DFT results

crystal & system & method & remark & bond dissociation energy at 0 K [eV] \\
\hline
the gas-phase dissociation Mo(acac) → Mo + acac & acac: acetylacetonato & PBE0-D3(BJ)//ωB97X-D3(BJ) & not checked against measurements; a ground state's spin is unsure & 3.02 \\
gas-phase dissociation GeMe2(NMe2) → GeMe(NMe2) + CH3 & - & ωB97M-V//ωB97X-D3(BJ) & not checked against measurements & 1.43 \\
gas-phase dissociation NHtBu → (CH3)2CNH + CH3 & parent molecule: tert-butylaminyl radical & ωB97M-V//ωB97X-D3(BJ) & not checked against measurements & 0.59 \\
gas-phase dissociation GeH3(SiMe3) → GeH3 + SiMe3 & - & PBE0-D3(BJ)//ωB97X-D3(BJ) & not checked against measurements & 3.17 \\